{"compound": "ZrRh2", "system": "thin film exposing the (100) face, thickness ≈ 11 Å", "method": "BEEF-vdW", "work function [eV]": 4.09}
{"compound": "Nb3W4Mo4", "system": "thin film exposing the (100) face, thickness ≈ 14 Å, indices referred to the ordered cell, Ta substituted for the outermost W", "method": "r²SCAN", "work function [eV]": 3.83}
{"compound": "Rh3CuGa4", "space_group": "I4/mmm", "system": "(100) surface, 8.0 Å film", "method": "r²SCAN", "work function [eV]": 4.71}
{"compound": "MnNiN2 (110)", "space_group": "#122", "system": "6.0 Å slab", "method": "r²SCAN", "work function [eV]": 5.03}
{"compound": "YScIrZn", "system": "(110) film, about 10 Å thick, with Lu for the outermost Sc", "method": "optB88-vdW", "work function [eV]": 2.88}
{"compound": "MnFe4Ni (010)", "space_group": "#38", "system": "5.7 Å slab", "method": "GGA-PBEsol", "work function [eV]": 4.13}
{"compound": "Sr2AuIn3 (010)", "space_group": "#8", "system": "7.3 Å slab", "method": "PBEsol+D3(BJ)", "work function [eV]": 3.55}
{"compound": "La2PtAl (11-20)", "space_group": "#160", "system": "11.3 Å slab", "method": "HSE06", "work function [eV]": 3.24}
{"compound": "Hf2Co2In", "system": "(100) film, about 7 Å thick (on the ordered crystal's own axes), with Ni for the outermost Co", "method": "HSEsol", "work function [eV]": 3.94}
{"compound": "MnGa12 (001)", "space_group": "#204", "system": "3.7 Å slab", "method": "HSE12s", "remark": "doubtful", "work function [eV]": 4.11}
{"compound": "Ba8La (100)", "space_group": "#139", "system": "19.0 Å slab", "method": "GGA-PBEsol", "work function [eV]": 2.44}
{"compound": "NbRuNiAl (110)", "space_group": "#216", "system": "10.7 Å slab", "method": "HSE06", "work function [eV]": 4.39}
{"compound": "MoRu6", "system": "thin film exposing the (001) face, ~12 Å slab cut parallel to the {210} planes of the cubic parent structure", "method": "HISS", "work function [eV]": 4.21}
{"compound": "MoIr5 (100)", "space_group": "#12", "system": "12.2 Å slab", "method": "r²SCAN", "work function [eV]": 4.80}
{"compound": "MgScZnIn (110)", "space_group": "#216", "system": "12.0 Å slab", "method": "r²SCAN", "work function [eV]": 4.20}
{"compound": "MgPdF4 (010)", "space_group": "#65", "system": "10.0 Å slab", "method": "HSE06", "work function [eV]": 6.22}
{"compound": "TaRh2Ga", "space_group": "P4/mmm", "system": "(110) surface, 8.1 Å film", "method": "LDA", "work function [eV]": 4.81}
{"compound": "Ti4TaAl5 (110)", "space_group": "#10", "system": "7.7 Å slab", "method": "r²SCAN", "work function [eV]": 3.85}
{"compound": "Mg6Ir2Ag (0001)", "space_group": "#164", "system": "8.5 Å slab", "method": "HSE06", "work function [eV]": 3.25}
{"compound": "Sc3Co2Pd (110)", "space_group": "#123", "system": "4.4 Å slab", "method": "r²SCAN", "work function [eV]": 3.58}
{"compound": "TaMo3S4Se4", "space_group": "#6", "system": "freestanding sheet, 2-layer stack", "method": "rVV10", "remark": "doubtful", "work function [eV]": 5.52}
{"compound": "ordered YTe0.5S0.5 (11-20)", "space_group": "#160", "system": "4.0 Å slab", "method": "GGA-PBEsol", "work function [eV]": 3.48}
{"compound": "YNiGe2", "space_group": "Cmcm", "system": "(001) surface, 8.3 Å film", "method": "HSE06", "work function [eV]": 4.16}
{"compound": "BaSr2Cu", "system": "(11-20) film, about 9 Å thick (on the ordered crystal's own axes), with Ca for the outermost Ba", "method": "rev-vdW-DF2", "work function [eV]": 2.66}
{"compound": "Pt3CuAl2 (110)", "space_group": "#123", "system": "6.0 Å slab", "method": "GGA-PBEsol", "work function [eV]": 4.96}
{"compound": "NbVRu2 (110)", "space_group": "#123", "system": "6.2 Å slab", "method": "r2SCAN+rVV10", "work function [eV]": 4.75}
{"compound": "PdAgF4 (001)", "space_group": "#14", "system": "8.4 Å slab", "method": "GGA-PBEsol", "work function [eV]": 6.89}
{"compound": "Zr2PtNi2 (100)", "space_group": "#127", "system": "10.3 Å slab", "method": "LDA", "work function [eV]": 3.96}
{"compound": "YPt3As", "space_group": "I4mm", "system": "(100) surface, 8.0 Å film", "method": "HISS", "work function [eV]": 4.00}
{"compound": "HfB12", "space_group": "Fm-3m", "system": "(001) surface, 11.0 Å film", "method": "r²SCAN", "work function [eV]": 5.31}
{"compound": "TiTaWAl (110)", "space_group": "#216", "system": "6.7 Å slab", "method": "r²SCAN", "work function [eV]": 4.64}
{"compound": "Ir7Rh3 (010)", "space_group": "#12", "system": "7.6 Å slab", "method": "r²SCAN", "work function [eV]": 5.49}